formula; symmetry; functional; remark; energy relative to the R3m structure [meV/atom]
hexagonal SiC; P6_3/mmc; LDA; doubtful: it includes the strain energy of another functional's geometry; 729.0